tetragonal ordered AlSb0.5P0.5 (P-4m2, No. 115) | PET-MAD-S 1.6+D3(BJ) (machine-learned potential) | formation energy referenced to the F-43m phases of AlP and AlSb 81.26 meV/atom